Q: What does DFT-r2SCAN give for the (10-2) face of yttrium(III) sulfide (Y2S3) (C2/m)?
A: The surface energy per unit area is 0.51 J m⁻².

Task: estimate the DFT-r2SCAN result for Li2PdGa (F-43m).
Answer: density 5.71 g/cm³, E_hull (compound itself excluded from the hull) -22 meV atom⁻¹, cohesive energy (E_coh) 3.06 eV atom⁻¹ and DOS at the Fermi level 0.34 per eV per atom

Task: estimate the DFT-r2SCAN result for W2Re4Ir (Cmcm).
Answer: formation energy 0.02 eV atom⁻¹

Q: What does Boltzmann equation in PET-MAD, on a structure that the potential relaxed and DFT didn't give for NiPtS2 (Pmmm) (temperature: 300)?
A: The mean lattice thermal conductivity κL at 300 K (BTE, machine learning potential) is 44.90 W/m-K, the κL along the highest-κL direction (BTE, MLIP, 300 K) is 58.27 W/m-K, the lattice contribution to the thermal conductivity at 300 K, minimized over direction (Boltzmann equation, ML interatomic potential) is 33.96 W/m-K, the ratio of maximum to minimum directional lattice thermal conductivity at 300 K from the Boltzmann transport equation with a machine learning interatomic potential is 1.72, the isotopically pure mean κL at 300 K (MLIP, BTE) is 46.81 W/m-K and the mean relative phonon linewidth at 300 K (BTE, machine-learning potential) is 0.42 %.

Measurements on BN (F-43m) find a thermal conductivity of 6 W/(cm K) (cubic, 300 K).
Task: estimate the Boltzmann equation in r2SCAN result for c-boron nitride (temperature: 300, grain: 20).
Answer: average lattice thermal conductivity at 300 K from the Boltzmann transport equation with r2SCAN 849.81 W/m-K, r2SCAN BTE phonon thermal conductivity κph in the direction of poorest heat conduction at 300 K 849.81 W/m-K, lattice thermal conductivity anisotropy ratio κ_max/κ_min at 300 K (BTE, r2SCAN) 1.00, average phonon broadening relative to mode frequency at 300 K from the BTE with the r2SCAN functional 0.04 %, off-diagonal fraction κOD/κL at 300 K (BTE, r2SCAN) 0.14 % and direction-averaged κL (r2SCAN, 300 K, 20 nm grains) 67.3 W/m-K

Q: What does Boltzmann equation in r2SCAN, with K's mass set to 7 give for KVMo2Se6 (P-62m) (temperature: 300, mass of: K, mass: 7.0)?
A: The directionally averaged κL at 300 K from the r2SCAN phonon BTE with one element's mass altered is 14.33 W/m-K, the largest principal value of the r2SCAN BTE lattice thermal conductivity tensor at 300 K with the mass of one element artificially altered is 20.97 W/m-K, the κ_lat along the lowest-conductivity axis (T = 300 K, BTE, r²SCAN, mass of one atomic species changed) is 1.04 W/m-K, the ratio of maximum to minimum directional lattice thermal conductivity at 300 K from the Boltzmann transport equation with r2SCAN and an altered atomic mass for one element is 20.14, the isotopically pure average lattice thermal conductivity at 300 K (r2SCAN, BTE, one element's mass changed) is 14.93 W/m-K and the mean fractional linewidth ⟨Γ/ω⟩ at T = 300 K from the phonon BTE (r2SCAN, one element assigned a different mass) is 0.99 %.

Measurements on WO3 (P21/c) find a bulk modulus of 27 GPa.
Q: What does DFT-r2SCAN give for tungsten(VI) oxide (WO3) (R3m)?
A: The incompressibility is 165 GPa.

Q: What does linear response in r2SCAN give for NiBe7 (Fm-3m) (spin-orbit: if heavy)?
A: The λ is 0.41.

Task: estimate the r2SCAN+U result for Cu4GeO4 (I-4m2).
Answer: shear modulus G 18 GPa and modulus of elasticity 49 GPa

Q: What does DFT-r2SCAN give for ZnBeO2 (I-42d)?
A: The net magnetic moment μ is 0.00 μB per atom.

Q: What does Boltzmann equation in r2SCAN give for Ba3Pb2Si3O11 (P-6) (temperature: 300)?
A: The r2SCAN average phonon linewidth-to-frequency ratio at 300 K is 9.2 %.

Task: estimate the r2SCAN+U result for the (001) face of Cu2MgO4 (I4_1/amd) (remark: may be polar).
Answer: surface energy per unit area 1.01 J m⁻²

Q: What does r2SCAN+rVV10 give for the (001) face of ordered K0.5Na0.5MgHF2 (Cmmm)?
A: The surface energy per unit area is 0.61 J m⁻².

Task: estimate the r2SCAN, from the optical spectrum result for YZr6N8 (Fm-3m).
Answer: plasma frequency of the Drude term 4.97 eV

Q: What does r2SCAN+rVV10 give for LiZnTiWO6 (P-1)?
A: The shear modulus G is 55 GPa and the modulus of elasticity is 147 GPa.

Q: What does DFT-r2SCAN give for ReRuB4 (P-6m2)?
A: The shear modulus G is 252 GPa and the modulus of elasticity is 605 GPa.